DFT results

wurtzite beryllium oxide (P63mc, No. 186), (F_O–Li_Be) defect complex, charge 0, atom: Li with 3 O at 1.79 to 1.80 Å and 1 F at 1.85 Å, part of the defect by PBEsol ΔSCF on r²SCAN geometries (remark: such values missed their lab check, which had only other elements) -> core-level Li 1s binding-energy shift (relative to Li on Be's site at charge -1) 1.31 eV
monoclinic HfO2 (P21/c), Ca on Hf's site next to interstitial Li, charge -1, atom: Li with 5 O at 1.89 to 2.26 Å, 1 Ca at 2.33 Å and 1 Hf at 2.63 Å, part of the defect by r²SCAN ΔSCF (remark: such values missed their lab check, which had only other elements) -> core-level Li 1s binding-energy shift (relative to Li on Hf's site at charge -3) 0.94 eV, initial-state part of the Li 1s shift (relative to Li on Hf's site at charge -3) 1.54 eV, final-state (screening) part of the Li 1s shift (relative to Li on Hf's site at charge -3) -0.60 eV
silicon-I, (Pt_Si–Li_i) defect complex, charge +1, atom: Li with 9 Si at 2.44 to 2.73 Å and 1 Pt at 2.55 Å, part of the defect by HSE06 ΔSCF on r²SCAN geometries (remark: such values missed their lab check, which had only other elements; the ground state's spin is unsure; one k-point can split like atoms by about 0.3 eV) -> core-level Li 1s binding-energy shift (relative to interstitial Li at charge +1) -0.69 eV